Simulation summary

Pd₆Pt₂ZnCd₃ in I4mm; PET-OMat-S (machine-learned potential); compression modulus 140 GPa
Al2S3 in Cm; HSE; cell volume per atom 22.0 A^3/atom